Simulation summary

| Crystal | Case | Method | Remark | log₁₀ of the equilibrium fractional surface coverage of the undissociated molecule at 250 °C, reactions excluded |
|---|---|---|---|---|
| methyl-terminated amorphous SiO2 with residual OH (2.8 Si-CH3 and 1.4 OH per nm²), a model of SiOCH | benzaldehyde adsorbed, 1.45 nm² cell, gas at 10 Pa | transition-state theory on ωB97M-V//r2SCAN+rVV10 | not checked against measurements; a lower, reacted state exists; one patch of a glass that a learned potential made; the slab may have a lower form | -5.8 |
| clean (110) facet of W | tetrakis(dimethylamido)hafnium adsorbed on a full inhibitor layer of aniline (bound by aniline → C6H6N* + ½ H2; 2.0 per nm²), 1.48 nm² cell, gas at 10 Pa | transition-state theory on rev-vdW-DF2//r2SCAN+rVV10 | not checked against measurements; its electronic state is in doubt; with estimated vibrations | -8.0 |
| a-Si3N4 slab terminated by NH2 (4.3 nm⁻²) and NH (4.3 nm⁻²) | C6H6 adsorbed, 1.16 nm² cell, gas at 10 Pa | transition-state theory on r2SCAN+rVV10 | not checked against measurements; one patch of a glass that a learned potential made; the slab has a lower form | -6.5 |
| clean (0001) facet of Ru | (benzene)(1,3-cyclohexadiene)ruthenium adsorbed on a full inhibitor layer of (dimethylamino)trimethylsilane (bound by SiMe3(NMe2) → SiC5H14N* + ½ H2; 1.9 per nm²), 1.57 nm² cell, gas at 10 Pa | transition-state theory on r2SCAN+rVV10 | not checked against measurements; with estimated vibrations | -8.7 |